MnCoSn2O6 [R3]
functional: DFT (PBEsol)
remark: not the ground state; doubtful
electronic DOS in a window of about ±0.4 eV centered on the Fermi energy: 0.406 states/eV per atom
degree of spin polarisation around EF: -21.35 %

Ni3Cu3Sn2 [#25], point defect Ag_{Cu} (site 2 of 2), sublattice concentration 1/12
functional: DFT (PBEsol)
electronic DOS in a window of about ±0.4 eV centered on the Fermi energy: 0.527 states/eV per atom

ordered Ta0.5Nb0.5C [#1], point defect Mo_{Nb} (site 2 of 3), sublattice concentration 1/6
functional: DFT (PBEsol)
electronic DOS in a window of about ±0.4 eV centered on the Fermi energy: 0.335 states/eV per atom

B1 ZnTe
functional: DFT (PBEsol)
electronic DOS in a window of about ±0.4 eV centered on the Fermi energy: 0.404 states/eV per atom

MoPt2-type WPt2, neutral point defect Vac_{W}, 27-atom simulation cell
functional: r2SCAN+SOC
electronic DOS in a window of about ±0.4 eV centered on the Fermi energy: 0.568 states/eV per atom

VNbO4 [#65]
functional: DFT (PBE)
electronic DOS in a window of about ±0.4 eV centered on the Fermi energy: 0.530 states/eV per atom
degree of spin polarisation around EF: 82.89 %
maximum atom-resolved spin moment: 1.598 μB

Cu7Zn [#10], point defect Cd_{Cu} (site 1 of 5), sublattice concentration 1/28
functional: r2SCAN meta-GGA
electronic DOS in a window of about ±0.4 eV centered on the Fermi energy: 0.288 states/eV per atom

D019 WCo3 [#194]
functional: DFT (PBEsol)
electronic DOS in a window of about ±0.4 eV centered on the Fermi energy: 0.818 states/eV per atom
degree of spin polarisation around EF: -5.19 %
maximum atom-resolved spin moment: 0.323 μB

Re2C [#194], neutral point defect Vac_{Re}, 24-atom simulation cell
functional: r2SCAN meta-GGA
electronic DOS in a window of about ±0.4 eV centered on the Fermi energy: 0.356 states/eV per atom

ordered Si1.5Ge0.5C [#119]
functional: DFT (PBEsol)
electronic DOS in a window of about ±0.4 eV centered on the Fermi energy: 0.208 states/eV per atom

Mo6AlPt [#200]
functional: DFT (PBEsol)
electronic DOS in a window of about ±0.4 eV centered on the Fermi energy: 0.648 states/eV per atom
G_VRH: 129.0 GPa
Hill-averaged Young's modulus: 333.4 GPa
Γ-point frequency of the computational cell's topmost phonon branch: 336.5 cm-1
alloy formation enthalpy from the Pm-3n parent compounds Mo3Al and Mo3Pt: -7.680 meV atom⁻¹
Poisson's ratio νH in the Hill approximation: 0.292

ScZrGa2Ge2 [#5]
functional: DFT (PBEsol)
electronic DOS in a window of about ±0.4 eV centered on the Fermi energy: 0.415 states/eV per atom

PtNiSi2 [#6]
functional: rev-vdW-DF2
electronic DOS in a window of about ±0.4 eV centered on the Fermi energy: 0.288 states/eV per atom

Pt2CdSn [#187], neutral point defect Vac_{Sn}, 32-atom simulation cell
functional: LAK
electronic DOS in a window of about ±0.4 eV centered on the Fermi energy: 0.317 states/eV per atom

ZrTiInC [#187]
functional: PBEsol+SOC
electronic DOS in a window of about ±0.4 eV centered on the Fermi energy: 0.359 states/eV per atom

LuAu2In [Fm-3m], Sc substituting for Lu, 25% Sc
functional: SCAN
electronic DOS in a window of about ±0.4 eV centered on the Fermi energy: 0.343 states/eV per atom

TaNbC [P2/m]
functional: DFT-LDA
electronic DOS in a window of about ±0.4 eV centered on the Fermi energy: 0.404 states/eV per atom

B2 TiRu [Pm-3m], neutral Ti vacancy, 32-atom cell
functional: revTPSS
electronic DOS in a window of about ±0.4 eV centered on the Fermi energy: 0.376 states/eV per atom

InS [#225]
functional: DFT-LDA
electronic DOS in a window of about ±0.4 eV centered on the Fermi energy: 0.455 states/eV per atom

Y2Sc2Si3 [#187]
functional: r2SCAN+SOC
electronic DOS in a window of about ±0.4 eV centered on the Fermi energy: 0.454 states/eV per atom

famatinite Cu3SbS4 [I-42m], Zn substituting for Cu (site 2 of 2), 8.33% Zn
functional: DFT-LDA
electronic DOS in a window of about ±0.4 eV centered on the Fermi energy: 0.322 states/eV per atom

HfWC [#156], point defect N_{C}, sublattice concentration 1/9
functional: r2SCAN meta-GGA
electronic DOS in a window of about ±0.4 eV centered on the Fermi energy: 0.319 states/eV per atom

CaMnCoP2 [I-4m2]
functional: DFT (PBE)
electronic DOS in a window of about ±0.4 eV centered on the Fermi energy: 0.519 states/eV per atom

CsCl-type LiHg [#221], point defect Pb_{Hg}, sublattice concentration 1/16
functional: optB88-vdW
electronic DOS in a window of about ±0.4 eV centered on the Fermi energy: 0.323 states/eV per atom

TiNbRu4Al2 [R-3m]
functional: DFT (PBE)
remark: doubtful
electronic DOS in a window of about ±0.4 eV centered on the Fermi energy: 0.448 states/eV per atom

Li4Sr [#194]
functional: AM05
electronic DOS in a window of about ±0.4 eV centered on the Fermi energy: 0.644 states/eV per atom

Zr2CN [#123], neutral point defect Vac_{N}, 32-atom simulation cell
functional: DFT (PBEsol)
electronic DOS in a window of about ±0.4 eV centered on the Fermi energy: 0.248 states/eV per atom

Nb3B4 [#71], point defect Cr_{Nb} (12-fold site), doped with 16.7% chromium and biaxially strained by -2% in the (001) plane
functional: r2SCAN meta-GGA
electronic DOS in a window of about ±0.4 eV centered on the Fermi energy: 0.297 states/eV per atom
degree of spin polarisation around EF: 19.46 %
net magnetic moment of the simulation cell (spin only): 2.213 μB
maximum atom-resolved spin moment: 2.242 μB

Zr [#63]
functional: DFT (PBE)
electronic DOS in a window of about ±0.4 eV centered on the Fermi energy: 1.119 states/eV per atom
directionally averaged bare plasma frequency: 3.955 eV
orientation-averaged ρλ product: 13.70 10⁻¹⁶ Ω m²

SnGeTeSe3, sheet
functional: PBE+SOC
electronic DOS in a window of about ±0.4 eV centered on the Fermi energy: 0.345 states/eV per atom

A15 Nb3Sn, neutral point defect Vac_{Sn}, 32-atom simulation cell
functional: r2SCAN meta-GGA
electronic DOS in a window of about ±0.4 eV centered on the Fermi energy: 1.079 states/eV per atom

LiAlNi4Se8 [#119]
functional: AM05
electronic DOS in a window of about ±0.4 eV centered on the Fermi energy: 0.622 states/eV per atom